Task: estimate the HSE06 hybrid DFT result for monoclinic Ir₂P₃N in P2₁.
Answer: atomic volume 13.6 Å³ per atom

Task: estimate the mTASK result for substitutional Pb on the Bi site (Pb_Bi) (site 1 of 2) in trigonal InBi₂Sb₃Te₉ in P3m1 (1/6 substitution).
Answer: calculated largest eigenvalue gap in the neighborhood of the Fermi level 0.244 eV and calculated energy of the lowest unoccupied state relative to the highest occupied state 0.000 eV